* Pt4LaSi (No. 65): vdW-DF-cx cell volume per atom 18 Å3/atom
* Pt3V2S4Se6 (No. 156): MS0 highest spin magnetic moment among all atomic sites 1.540 μB
* InSc2Te (No. 166): MACE-MPA-0 (machine-learned potential) formation enthalpy -0.7 eV atom⁻¹
* MoCrN2 (No. 8): DFT-PBEsol cell volume per atom 9 Å3/atom
* SnZrCa2O6 (No. 6): SevenNet-l3i5 (machine-learned potential) lowest optical phonon frequency at Γ (imaginary shown as negative) 45.12 cm^-1
* RbNdO2 (R-3m): PBEsol+SOC calculated band-gap energy 0.0 eV
* Fe2La2O3S2 (No. 139), -2.4% axial strain in the [110] direction: DFT-r2SCAN (remark: doubtful: the average over energy may be far from the value at the Fermi level itself, and can even change the other way) D(E) averaged from about 0.2 eV below to about 0.2 eV above E_F 0.255 states/eV per atom
* Cu2RhTi (No. 139), -3% axial strain in the [100] direction: DFT-PBEsol D(E) averaged from about 0.2 eV below to about 0.2 eV above E_F 0.403 states/eV per atom, average Fermi velocity 3.880 10⁵ m/s, strain energy 4.333 meV/atom, axial stress under uniaxial loading (tensile positive) -3.444 GPa
* Zn3Mg3SeTe5 (No. 156): DFT-r2SCAN cell volume per atom 30 Å3/atom
* OsMnBaO6 (No. 149), (0001) in-plane biaxial strain of -3%: DFT-PBEsol (remark: doubtful) cell volume per atom 14 Å3/atom
* Eu2H3Cl (No. 164), ε_biax = +2.4% in the (0001) plane, all other strains zero: HISS calculated band-gap energy 2.0 eV
* W3Se2Te4 (No. 187): rev-vdW-DF2 cell volume per atom 25 Å3/atom
* C6H2B2Cl2S4 (No. 2), 2 GPa: PET-MAD-S 1.6+D3(BJ) (machine-learned potential) cell volume per atom 15 Å3/atom
* NaLaNiCuAs2 (P-6m2): r²SCAN+SOC D(E) averaged from about 0.4 eV below to about 0.4 eV above E_F 0.502 states/eV per atom
* CS14 (R-3m), at 1 GPa: rev-vdW-DF2 calculated E_g (direct) 2.310 eV
* Sn4Ta2Sc (No. 139): DFT-HSE06 cell volume per atom 22 Å3/atom